Compound; System; Functional; Remark; (-1/-2) charge transition level above the VBM of amorphous HfO₂ [eV]
near-interface O vacancy with both H and F added, for a-HfO₂ on a-SiO₂; in the amorphous HfO₂, 0.3 Å away from interface 1; r²SCAN; "one site in one model; a metastable level in HSE06; the same calculation in HSE06 missed its lab check"; 3.34